When LaAlO in P4/nmm is calculated with vdW-DF-C09, the electronic density of states near the Fermi level (within about 0.4 eV) is 0.462 states/eV per atom.

When a neutral hydrogen interstitial in Ta<sub>4</sub>CN in C2/m (36-site supercell) is calculated with SG4, the electronic density of states near the Fermi level (within about 0.4 eV) is 0.366 states/eV per atom.

When HfZrTi<sub>2</sub>Cu<sub>4</sub>Si<sub>8</sub> in I4mm is calculated with DFT-r2SCAN, the electronic density of states near the Fermi level (within about 0.4 eV) is 0.385 states/eV per atom and the formation energy referenced to the P4mm phases of ZrTiCu<sub>2</sub>Si<sub>4</sub> and HfTiCu<sub>2</sub>Si<sub>4</sub> is 0.247 meV atom⁻¹.

We ran r2SCAN+D3(BJ) on hafnium at the zirconium position in ZrRuRhGa in F-43m (1 of 8 replaced) and found that its electronic density of states near the Fermi level (within about 0.4 eV) is 0.140 states/eV per atom.

When Mo<sub>2</sub>V<sub>2</sub>S<sub>7</sub>Se in P3m1 is calculated with HSE06+D3(BJ), the electronic density of states near the Fermi level (within about 0.4 eV) is 0.065 states/eV per atom, the spin polarisation in the vicinity of the Fermi level is -50.21 % and the maximum atom-resolved spin moment is 1.029 μ_B.

When mercury at the aluminum position in Ta<sub>2</sub>AuAl in P4/mmm (1 of 8 replaced) is calculated with DFT-r2SCAN, the electronic density of states near the Fermi level (within about 0.4 eV) is 0.522 states/eV per atom.

When a neutral scandium monovacancy (next to 1 Ni, 6 Sc and 7 Zn) in Sc<sub>6</sub>NiZn<sub>5</sub> in Cmmm (36-site supercell) is calculated with DFT-HSE06, the electronic density of states near the Fermi level (within about 0.4 eV) is 0.526 states/eV per atom.

When SrNi2Zn3 in P6/mmm is calculated with DFT-PBEsol, the electronic density of states near the Fermi level (within about 0.4 eV) is 0.500 states/eV per atom, the isotropic shear modulus μ (Hill approximation) is 43.70 GPa, the isotropic Young's modulus in the Voigt–Reuss–Hill (VRH) scheme is 113.2 GPa, the C<sub>11</sub> is 133.0 GPa, the C<sub>12</sub> is 50.91 GPa and the C<sub>13</sub> is 76.70 GPa.

We ran MGGAC on Rh<sub>2</sub>Ga<sub>5</sub> in P-1 and found that its electronic density of states near the Fermi level (within about 0.4 eV) is 0.213 states/eV per atom.

When LaCoAl in Pbcm is calculated with vdW-DF3-opt1, the electronic density of states near the Fermi level (within about 0.4 eV) is 0.778 states/eV per atom.

When a neutral nitrogen interstitial in CaAu<sub>2</sub>Zn<sub>5</sub> in Immm (24-site supercell) is calculated with DFT-HSE06, the electronic density of states near the Fermi level (within about 0.4 eV) is 0.299 states/eV per atom.

When chlorine at the tellurium position (site 2 of 2) in La<sub>4</sub>AsTe<sub>3</sub> in Cmmm (1 of 12 replaced) is calculated with DFT (LDA), the electronic density of states near the Fermi level (within about 0.4 eV) is 0.492 states/eV per atom.

We ran DFT-PBEsol on a neutral gallium monovacancy (next to 1 Fe, 9 Ga and 1 Mn) in MnFeGa<sub>12</sub> in Amm2 (28-site supercell) (remark: doubtful: a label or description may not fit the structure that was computed) and found that its electronic density of states near the Fermi level (within about 0.4 eV) is 0.388 states/eV per atom.

When antimony at the sulfur position (site 1 of 4) in Hf<sub>2</sub>ZrNbS<sub>8</sub> in P-3m1 (1 of 24 replaced) is calculated with mBEEF, the electronic density of states near the Fermi level (within about 0.4 eV) is 0.292 states/eV per atom.

We ran DFT-r2SCAN on As substituting for Co in TaCo2 in Fd-3m (1 in 16) and found that its electronic density of states near the Fermi level (within about 0.4 eV) is 0.996 states/eV per atom, its spin polarisation in the vicinity of the Fermi level is 1.71 %, its total magnetic moment per cell is 24.29 μ_B and its maximum atom-resolved spin moment is 1.554 μ_B.

When a neutral Ni vacancy (next to 8 Mg and 6 Ni) in Mg3ScNi4 in P4/mmm (32-atom cell) is calculated with DFT-r2SCAN (remark: doubtful: the average over energy may be far from the value at the Fermi level itself, and can even change the other way), the electronic density of states near the Fermi level (within about 0.4 eV) is 0.522 states/eV per atom.